Within DFT (r2SCAN), the (10-11) surface of Sc4Ni2IrCu (space group R-3m) (ending in Sc over Ni, Sc and Ir) is found to have a work function of 3.00 eV. Within DFT (r2SCAN), the (111) surface of VOs (space group Pm-3m) (ending in half a plane of Os over V) is found to have a work function of 4.31 eV. Within DFT (r2SCAN), the (0001) surface of YCo3B2 (space group P6/mmm) (ending in half a plane of Co over YB2) is found to have a work function of 3.92 eV. The (001) surface of LaRh (space group Cmcm) (ending in LaRh over LaRh) was studied in DFT (r2SCAN), where its work function equals 2.89 eV.